First-principles data

1. 3C-silicon carbide: r²SCAN Frohlich mass (hole) 0.91 m_e, Frohlich mass (electron) 0.31 m_e
2. ordered AlSb0.125As0.875 (F-43m, no. 216): r²SCAN Frohlich mass (hole) 0.52 m_e, Frohlich mass (electron) 0.27 m_e
3. Na2BeGeCl6 (R3, no. 146): r²SCAN Frohlich mass (hole) 6.7 m_e, Frohlich mass (electron) 1.6 m_e
4. c-boron nitride: r²SCAN Frohlich mass (hole) 0.77 m_e, Frohlich mass (electron) 0.40 m_e
5. Zn3V2O8 (C2/c): r²SCAN Frohlich mass (hole) 3.1 m_e, Frohlich mass (electron) 3.5 m_e
6. MgCdZn2Te4 (I-42m, no. 121): r²SCAN Frohlich mass (hole) 0.55 m_e, Frohlich mass (electron) 0.14 m_e
7. BaCa2MgSi2O8 (P-3, no. 147): r²SCAN Frohlich mass (hole) 5.9 m_e, Frohlich mass (electron) 0.43 m_e
8. scheelite-type barium molybdate (I41/a, no. 88): r²SCAN Frohlich mass (hole) 4.3 m_e, Frohlich mass (electron) 3.0 m_e
9. Ag3P11 (Cm, no. 8): r²SCAN Frohlich mass (hole) 0.39 m_e, Frohlich mass (electron) 0.56 m_e
10. ordered MoSe0.5S1.5 (P3m1, no. 156): r²SCAN Frohlich mass (hole) 0.83 m_e, Frohlich mass (electron) 0.91 m_e
11. scheelite-type zirconium germanate: r²SCAN Frohlich mass (hole) 3.7 m_e, Frohlich mass (electron) 1.3 m_e
12. Ge2SeS (P21/m): r²SCAN Frohlich mass (hole) 1.1 m_e, Frohlich mass (electron) 0.48 m_e
13. enargite-type copper selenophosphate: r²SCAN Frohlich mass (hole) 0.54 m_e, Frohlich mass (electron) 0.089 m_e
14. cassiterite (tin dioxide): r²SCAN Frohlich mass (hole) 1.5 m_e, Frohlich mass (electron) 0.22 m_e
15. ordered In1.5Al0.5O3 (R-3, no. 148): r²SCAN Frohlich mass (hole) 4.9 m_e, Frohlich mass (electron) 0.25 m_e
16. MgBe2Se3 (Cc, no. 9): r²SCAN Frohlich mass (hole) 0.90 m_e, Frohlich mass (electron) 0.39 m_e
17. Ag2GaBS4 (I-4): r²SCAN Frohlich mass (hole) 0.94 m_e, Frohlich mass (electron) 0.22 m_e
18. MgCdSi2As4 (I-4): r²SCAN Frohlich mass (hole) 0.32 m_e, Frohlich mass (electron) 0.24 m_e
19. ordered Mg0.5Cd0.5Te (R3m, no. 160): r²SCAN Frohlich mass (hole) 0.63 m_e, Frohlich mass (electron) 0.14 m_e
20. hafnium silicate (HfSiO4) (I41/amd, no. 141): r²SCAN Frohlich mass (hole) 2.8 m_e, Frohlich mass (electron) 3.6 m_e
21. Ba2PdHfO6 (Fm-3m, no. 225): r²SCAN Frohlich mass (hole) 3.6 m_e, Frohlich mass (electron) 0.67 m_e
22. M'-yttrium tantalate: r²SCAN Frohlich mass (hole) 2.4 m_e, Frohlich mass (electron) 1.9 m_e
23. scheelite-type LiBiF4: r²SCAN Frohlich mass (hole) 4.6 m_e, Frohlich mass (electron) 1.8 m_e
24. strontium hafnate (SrHfO3) (Pnma, no. 62): r²SCAN Frohlich mass (hole) 8.0 m_e, Frohlich mass (electron) 0.76 m_e
25. MgO2 (Pa-3): r²SCAN (remark: The zero-point shift is larger than 1.5 eV, far beyond any that we have tested, so it's doubtful) Frohlich mass (hole) 4.6 m_e, Frohlich mass (electron) 3.3 m_e
26. zinc-blende boron arsenide: r²SCAN Frohlich mass (hole) 0.34 m_e, Frohlich mass (electron) 0.33 m_e
27. Cd4Al6O12Te (I-43m, no. 217): r²SCAN Frohlich mass (hole) 15 m_e, Frohlich mass (electron) 0.35 m_e
28. SiCl3 (C2/m, no. 12): r²SCAN Frohlich mass (hole) 5.2 m_e, Frohlich mass (electron) 1.1 m_e
29. HfTi3O8 (P-1): r²SCAN Frohlich mass (hole) 2.9 m_e, Frohlich mass (electron) 12 m_e
30. Sn2OF5 (C2/m, no. 12): r²SCAN Frohlich mass (hole) 2.5 m_e, Frohlich mass (electron) 0.50 m_e
31. anosovite-type tantalum(V) nitride: r²SCAN Frohlich mass (hole) 0.60 m_e, Frohlich mass (electron) 0.63 m_e
32. CuPt2S4 (P2/m, no. 10): r²SCAN Frohlich mass (hole) 0.85 m_e, Frohlich mass (electron) 0.29 m_e